DFT results

crystal & system & theory & N–Hf–N angle [degrees] \\
\hline
gaseous HfCp(NMe2)2⁺ & singlet, cation of: (cyclopentadienyl)bis(dimethylamido)hafnium & ωB97X-D3(BJ) & 111 \\